{"formula": "ordered CdSiSb0.5As1.5", "sg": "C2, monoclinic", "xc": "a calculation of effective masses (r²SCAN on HSE06's structure, without spin-orbit coupling)", "absolute VBM offset between spin channels [eV]": 0.00, "r2SCAN mean effective mass m* of the heavier carrier type [m₀]": 0.25}
{"formula": "CuGaSi2As4", "sg": "P-42c, tetragonal", "xc": "a calculation of effective masses (r²SCAN on HSE06's structure, without spin-orbit coupling)", "absolute VBM offset between spin channels [eV]": 0.00, "r2SCAN mean effective mass m* of the heavier carrier type [m₀]": 0.32}
{"formula": "K2RuSnH6", "sg": "Fm-3m", "xc": "a calculation of effective masses (r²SCAN on HSE06's structure, without spin-orbit coupling)", "absolute VBM offset between spin channels [eV]": 0.00, "r2SCAN mean effective mass m* of the heavier carrier type [m₀]": 0.52}
{"formula": "cubic spinel Zn2GeO4", "xc": "a calculation of effective masses (r²SCAN on HSE06's structure, without spin-orbit coupling)", "absolute VBM offset between spin channels [eV]": 0.00}